PBEsol predicts that Al$_{2}$Ga$_{2}$N$_{3}$As (space group P3m1) (remark: doubtful: it includes the strain energy of another functional's geometry) has a ΔE$_{f}$ of -0.74 eV per atom.